{"compound": "HfO2/Si(001)", "system": "O atom (bonded to 1 Si at 1.64 Å and 2 Hf at 2.26 to 2.39 Å; 3.0 Å from the defect's centre; 1.4 Å into the amorphous HfO2 from the interface) at an O vacancy with added F (charge +1; 0.5 Å into the amorphous HfO2 from the interface) in a stack", "method": "PBEsol ΔSCF on HSE06 geometries", "remark": "atoms' shifts narrowly missed their lab check; one small model of the interface", "core-level O 1s binding-energy shift (relative to the mean line inside the amorphous HfO2 without the defect) [eV]": 0.51, "initial-state part of the O 1s shift (relative to the mean line inside the amorphous HfO2 without the defect) [eV]": 0.60, "final-state (screening) part of the O 1s shift (relative to the mean line inside the amorphous HfO2 without the defect) [eV]": -0.09}
{"compound": "fluorinated (111)-oriented slab of bixbyite In2O3 with 3.4 × 10¹⁴ fluorine atoms per cm²", "system": "ligand transfer F* + GaCl3 → Cl* + GaFCl2, which hands Cl to a top In atom (originally bonded to 3 O and 3 F), 1.78 nm² surface cell", "method": "RPBE//r2SCAN+rVV10", "remark": "r2SCAN+rVV10 missed its lab check on barriers; a higher saddle may lie on the way; a more strongly bound state lies off this path; the reagent may bind far more strongly at the surface's O", "overall barrier (largest rise from any state to a later one, desorption included) [eV]": 1.54}
{"compound": "aqueous conversion of [Co(C2H7NO)2(H2O)2]³⁺ (octahedral, singlet, ligand bound by 2 alcohol OH and 2 amine N, protonated at coordinated alcohol O ×2) to [Co(C2H7NO)2(H2O)4]³⁺ (octahedral, singlet, ligand bound by 2 amine N, protonated at alcohol O ×2)", "system": "balanced by liquid water; ligand, in any protonation state: ethanolamine", "method": "r2SCAN-D4/SMD//B3LYP-D4 with no outer waters", "remark": "not checked against measurements", "standard Gibbs energy change at 25 °C [kJ/mol]": 31.4}
{"compound": "Mo(N(CH3)2)4* → Mo(N(CH3)2)3* + N(CH3)2* on Si-precovered Mo(110) (11.4 Si nm⁻²)", "system": "surface cell area 1.75 nm²", "method": "optB88-vdW//rev-vdW-DF2", "remark": "the same calculation in rev-vdW-DF2 missed its lab check on clean surfaces' barriers; the surface itself rearranges; DFT didn't follow the whole path", "energy of the transition state relative to the gas-phase reactant [eV]": -1.30}
{"compound": "wurtzite GaN", "space_group": "P63mc", "system": "Ag on Ga's site, charge +1, spin 3/2, about C3v symmetry, nucleus: Ga with 4 N at 1.94 to 1.95 Å, 3.23 Å from the atom with the most spin, mean of 3 alike", "method": "r2SCAN on HSE06 geometries", "quadrupole coupling eQVzz/h of ⁶⁹Ga [MHz]": 9.59, "net spin on the atom (in its Voronoi cell) [electrons]": -0.001}
{"compound": "a Si dangling bond (backed by two O and one Si) near the interface of SiO2 on Si(111)", "system": "1.4 Å into the amorphous SiO2 from interface 1, total charge +1, reaction: Si-H → bare Si + H in a nearby bond", "method": "r2SCAN + transition-state theory with a kT/h prefactor", "remark": "one path at one site in one model; the same calculation in HSE06 missed its lab check", "log10 of the zero-point-corrected reverse rate per second (at 125 °C)": 8.7, "log10 of the zero-point-corrected reverse rate per second (at 400 °C)": 10.6}
{"compound": "gas-phase ligand exchange TiH(N(CH3)2)2Cl + SiH4 → TiH2(N(CH3)2)2 + SiH3Cl", "method": "ωB97M-V on a saddle from the learned potential OrbMol-v2", "remark": "not checked against measurements; DFT didn't confirm this saddle", "transition-state electronic energy relative to the separated reactants (singlet path, step 2 of 2) [kJ/mol]": 103.8}
{"compound": "initial complex formed between W(CH3)6 and N2H4 in the gas phase before protolytic cleavage to W(NH2NH)(CH3)5 and CH4", "system": "multiplicity = 1", "method": "ωB97X-D3(BJ)", "H-C distance (bond that the reaction forms) [Å]": 2.44, "H-C Mayer bond order (bond that the reaction forms)": 0.00}
{"compound": "Sc-V co-doped m-HfO2 (P21/c), 3.12 cat% Sc and 3.12 cat% V", "system": "σ = 0, single SQS configuration, Hf30ScVO64", "method": "DFT-r2SCAN", "remark": "not checked against measurements", "calculated band gap (counting any defect levels) [eV]": 1.90}
{"compound": "Al2O3 on cation-terminated In0.5Ga0.5As(001)", "system": "O atom (bonded to 2 Al at 1.71 to 2.11 Å and 1 Ga at 1.88 Å; 1.4 Å from the defect's centre; 0.8 Å into the amorphous Al2O3 from the interface) at an O vacancy (charge 0; at the interface) in a stack", "method": "r2SCAN ΔSCF on HSE06 geometries", "remark": "atoms' shifts narrowly missed their lab check; one small model of the interface; the alloy is an ordered stand-in; includes a wider rearrangement of the stack; its carriers may lie in a trap of the stack's own; atoms move off their sites", "core-level O 1s binding-energy shift (relative to the mean line inside the amorphous Al2O3 without the defect) [eV]": -1.04}
{"compound": "gaseous NbF5(SMe2)⁻", "system": "doublet, anion of: (dimethyl sulfide)pentafluoroniobium", "method": "ωB97X-D3(BJ)", "highest Hirshfeld spin population on one F atom": 0.06, "Hirshfeld spin population on the dimethyl sulfide ligand": 0.03}
{"compound": "(10-10) surface of AlN with one NH2 group bound to each outermost aluminum atom and one hydrogen atom to each outermost nitrogen atom", "system": "N atom (in C3H10AlN2O; bonded to H, N and Al; accepting an H bond from N) of the adsorbed product of the step N-AlMe(OiPr)* + N2H4 → N-Al(OiPr)(NHNH2)* + CH4 (earlier: AlMe2(OiPr) monomer binds at N-H and loses Me as CH4), areal coverage of 1.08 per square nanometer", "method": "r2SCAN ΔSCF on r2SCAN+rVV10 geometries", "remark": "its lab check passed, but had no case like this; the product may have lower forms", "core-level N 1s binding energy (from the vacuum level of the adsorbate-free surface, calibrated to one measured line) [eV]": 402.75, "core-level N 1s binding-energy shift (relative to the substrate's own line) [eV]": 1.89, "initial-state part of the N 1s shift (relative to the substrate's own line) [eV]": 0.85, "final-state (screening) part of the N 1s shift (relative to the substrate's own line) [eV]": 1.04}
{"compound": "amorphous In-Ga-O with In:Ga = 3:1", "system": "O atom (bonded to 3 In; 4.00 Å from the defect) at interstitial H (charge +1; as a hydroxyl; nearest metals Ga at 2.4 Å, In at 2.6 Å, In at 2.7 Å, In at 2.8 Å and In at 3.1 Å)", "method": "LAK on r2SCAN geometries", "remark": "such values missed their lab check; a learned potential made the glass", "quadrupole coupling C_Q of ¹⁷O [MHz]": 6.28}
{"compound": "amorphous Ga-Zn-O with Ga:Zn = 2:1", "system": "O atom (neighbours Ga at 1.81 Å (which has 4 O), Ga at 1.83 Å (4 O), Zn at 2.05 Å (5 O)), quenched sample no. 2, free of defects, convolved with a 1 eV broadening function, energies calibrated on the observed peak of ZnO", "method": "LAK with a full core hole on r2SCAN geometries", "remark": "not checked against measurements; a learned potential made the glass", "peak cross-section of the O K-edge absorption (1st of 3 peaks) [Mb]": 1.02, "peak cross-section of the O K-edge absorption (2nd of 3 peaks) [Mb]": 1.00, "peak cross-section of the O K-edge absorption (3rd of 3 peaks) [Mb]": 0.64}
{"compound": "polar o-HfO2 co-doped on the cation sublattice with La (6.25%) and W (3.12%)", "system": "unstressed, one Hf29La2WO64 special quasi-random structure, single-domain, long axis labelled 1, positive 3 along the polarization relative to the fluorite parent phase", "method": "r2SCAN+rVV10", "remark": "not checked against measurements", "piezoelectric constant e33 [C/m²]": -1.61, "piezoelectric constant e31 [C/m²]": -2.00, "piezoelectric constant e32 [C/m²]": -1.53, "piezoelectric constant e15 [C/m²]": -0.27, "piezoelectric constant e24 [C/m²]": 0.63}
{"compound": "PtAl2", "space_group": "Fm-3m", "system": "fluorite-type structure, under a constant hydrostatic tension of 2 GPa, in tension along [100], other stresses relaxed, stress and strain counted from the hydrostatic state", "method": "DFT-r2SCAN", "remark": "past the first instability in r2SCAN", "transverse strain (along [010], at 10% tensile strain) [%]": -3.6, "transverse strain (along [010], at 12.5% tensile strain) [%]": -4.5, "transverse strain (along [010], at 15% tensile strain) [%]": -5.4, "transverse strain (along [010], at 17.5% tensile strain) [%]": -6.2, "transverse strain (along [010], at 20% tensile strain) [%]": -6.9, "transverse strain (along [010], at 22.5% tensile strain) [%]": -7.5}
{"compound": "F-43m phase of AlAs with Mg-for-Al substitution at 6.25% of the Al positions (doping level 1.4×10²¹ cm⁻³)", "system": "periodic charge-neutral doping, pristine r2SCAN lattice constants, SOC not included", "method": "TASK on r2SCAN geometries", "remark": "not checked against measurements", "number of free holes per dopant": 1}
{"compound": "initial complex formed between WBr3F2 and HF in the gas phase before protolytic cleavage to WBr2F3 and HBr", "system": "doublet state", "method": "ωB97X-D3(BJ)", "entropy at 298 K and 1 bar relative to the separated reactants [J/(mol K)]": -131.5, "total Hirshfeld charge on the first reactant's atoms [e]": -0.13, "net spin population on the first reactant's atoms": 0.99}
{"compound": "amorphous SiOₓ with x = 1.75 (modelled as Si40O70)", "system": "one triplet O2 molecule, at one cell's lowest site, centred 2.97 Å from the nearest atom of the undisturbed glass, closest contact O to O 3.02 Å", "method": "r2SCAN on r2SCAN+rVV10 geometries", "remark": "not checked against measurements; the glass is a bond-switching model; the search can miss sites where the gas takes an electron or reacts", "solution energy (from the free gas, negative if bound) [eV]": -0.09}
{"compound": "the reaction Rh(CH2CHCH2)(CO)2* → Rh(CH2CHCH)(CO)2* + H* on Si-terminated MnP-type RhSi(011) (axes b < a < c) precovered with 7.6 Cl per nm²", "system": "1.58 nm² cell", "method": "harmonic transition-state theory on r2SCAN+rVV10//rev-vdW-DF2", "remark": "the same calculation in rev-vdW-DF2 missed its lab check on clean surfaces' barriers; the layer rearranges into a higher form than its reference, and a lower one may exist; the barrier may be too low, as DFT didn't follow the whole path; may be too fast, as any rise to the separated fragments isn't counted", "log10 of the forward rate constant in s⁻¹ (200 °C)": 4.3, "log10 of the forward rate constant in s⁻¹ (300 °C)": 6.0, "log10 of the forward rate constant in s⁻¹ (400 °C)": 7.2, "log10 of the reaction probability per collision from the gas (300 °C, if the layer doesn't block it)": -2.5}
{"compound": "amorphous In-Zn-O with In:Zn = 1:5", "system": "O atom (bonded to 1 In and 3 Zn; 3.19 Å from the defect) at an O vacancy (charge 0; the missing O was bonded to 2 In and 2 Zn; nearest metals Zn at 1.7 Å, In at 1.9 Å, In at 2.3 Å, Zn at 2.3 Å and Zn at 2.9 Å)", "method": "HSE06 on r2SCAN geometries", "remark": "such values missed their lab check; a learned potential made the glass; it may ionize in a larger cell", "quadrupole coupling C_Q of ¹⁷O [MHz]": -2.31}
{"compound": "AlAs(110) surface without adsorbates", "system": "neutral O atom on As's site, 1.36 nm² surface cell", "method": "RPBE//r2SCAN+rVV10", "remark": "r2SCAN+rVV10 missed its lab check; includes a rearrangement of the surface; the dopant has lost some of that site's bonds", "segregation energy from the sixth atomic layer to the top atomic layer (negative if favourable) [eV]": -1.08, "segregation energy from the sixth atomic layer to the second atomic layer (negative if favourable) [eV]": -0.78, "segregation energy from the sixth atomic layer to the third atomic layer (negative if favourable) [eV]": 0.03, "segregation energy from the sixth atomic layer to the fourth atomic layer (negative if favourable) [eV]": -0.24}
{"compound": "atomic Si adsorbed on Si-terminated Mo3Si(110) precovered with 14.8 Si per nm²", "system": "surface cell area 1.35 nm²", "method": "RPBE//rev-vdW-DF2", "remark": "the same calculation in rev-vdW-DF2 missed its lab check on clean surfaces; the layer has a lower arrangement that the search missed", "formation energy (against SiH4(g) and H2(g)) [eV]": 0.45, "change in adsorption energy from the clean surface (positive if weaker) [eV]": 0.75}
{"compound": "Zr on Ta's site in amorphous Ta50N32O18", "system": "mean over sites", "method": "DFT-r2SCAN", "remark": "a learned potential made the glass", "Bader charge of Zr [e]": 1.65, "Bader volume of Zr [Å³]": 12.2, "magnetic moment of Zr [μB]": 0, "distance from Zr to its nearest atom [Å]": 2.13}
{"compound": "bare θ-TaN(0001), ending in Ta", "system": "ordered monolayer of the thiol C12H26S (R-SH → RS* + ½ H2, R = dodecyl), 3.84 molecules per nm², 2 per cell", "method": "rev-vdW-DF2", "remark": "this kind of calculation missed its lab check; such tilts were far too large", "mean tilt of the tails from the surface normal [degrees]": 48}
{"compound": "K-doped monoclinic HfO2 (P21/c) with K on 6.25% of cation sites and charge-compensating vacancies on 4.69% of O sites", "system": "σ = 0, single SQS configuration, Hf30K2O61", "method": "r2SCAN+rVV10", "mean Bader charge of K [e]": 0.82, "mean Bader charge of Hf [e]": 2.71, "mean Bader charge of O [e]": -1.36}
{"compound": "dimerized Si(100) slab (2×1 reconstruction, one terminal H per dimer atom)", "system": "band of the rock of CH3 bonded to O (mixed with the O-C stretch of CH3 bonded to O; 2 modes per cell) at the reacting site after the step Si-H* + Hf(MeCp)2Me(OMe) → Si-Hf(MeCp)2(OMe)* + CH4, cell area 1.2 nm²", "method": "DFT-PBEsol", "remark": "not checked against measurements; the product may have lower forms; rough, from few k-points", "infrared intensity (per cell, summed over both in-plane directions) [km/mol]": 370}
{"compound": "Zn0.67Mg0.33O in the flat-layer P6_3/mmc-type hexagonal structure (planarity imposed), 8.33% of cation sites occupied by Ca", "system": "σ = 0, single SQS configuration, Zn28Mg16Ca4O48", "method": "DFT-r2SCAN", "remark": "not checked against measurements", "energy relative to the wurtzite phase [meV per formula unit]": 41.5}
{"compound": "the reaction O2* → 2 O* on Ru(10-15) precovered with 1.2 dmbd per nm²", "system": "1.69 nm² cell, dmbd: 2,3-dimethylbutadiene", "method": "optB88-vdW//rev-vdW-DF2", "remark": "the same calculation in rev-vdW-DF2 missed its lab check on clean surfaces' barriers", "reverse activation barrier from the separately adsorbed products [eV]": 3.66}
{"compound": "dissociation of Rh(CH2CHCH2)(CO)2* into Rh(CO)2* and CH2CHCH2* on the Rh(211) surface precovered with CH2CHCH2 at 1.9 nm⁻²", "system": "surface cell area 1.07 nm²", "method": "harmonic transition-state theory on rev-vdW-DF2", "remark": "this method missed its lab check on clean surfaces' barriers; the layer rearranges into a higher form than its reference, and a lower one may exist; may be too fast, as any rise to the separated fragments isn't counted", "log10 of the forward rate constant in s⁻¹ (200 °C)": 12.3, "log10 of the forward rate constant in s⁻¹ (300 °C)": 12.4, "log10 of the forward rate constant in s⁻¹ (400 °C)": 12.5, "log10 of the reaction probability per collision from the gas (300 °C, if the layer doesn't block it)": 0.0}
{"compound": "amorphous SnO2", "system": "reaction Sn-O + NH3 → Sn-NH2 + H-O of one molecule with one Sn-O bond, at one 2.06 Å bond picked as typical, with the attacked Sn bonded to 5 O, and the leaving O to 3 Sn at angles of 119° and 131° to the bond", "method": "r2SCAN+rVV10", "remark": "this method missed its lab check on reaction energies; a learned potential made the glass; other bonds change too; the search is unsure in glasses with a metal", "free energy of reaction (each gas at 1 bar, 25 °C) [eV]": 2.59, "free energy of reaction (each gas at 1 bar, 400 °C) [eV]": 3.27, "free energy of reaction (each gas at 1 bar, 900 °C) [eV]": 4.14}
{"compound": "α-cristobalite SiO2(101) surface with 4.9 single silanol groups per nm²", "system": "C atom (bonded to H, 2 C and Sc; C-C 1.41 Å, C-Sc 2.49 Å; one of 10 alike) of intact adsorbed ScCp3, areal coverage of 0.61 per square nanometer", "method": "r2SCAN ΔSCF on r2SCAN+rVV10 geometries", "remark": "not checked against measurements; partly dissociated, with a bond stretched by over 18%", "core-level C 1s binding-energy shift (relative to C bonded to H, 2 C and Sc in gaseous ScCp3) [eV]": -0.29, "initial-state part of the C 1s shift (relative to C bonded to H, 2 C and Sc in gaseous ScCp3) [eV]": 0.19}